| Formula | Symmetry | Functional | Enthalpy of formation [eV/atom] |
|---|---|---|---|
| Sr2BiCoO6 | P-1 | r2SCAN+U | -2.0 |